Simulation summary

Formula; Space group; Method; Electrical resistivity at 300 K [micro-ohm cm]
LuRh3B (lutetium rhodium boride); Pm-3m; DFT-r2SCAN; 24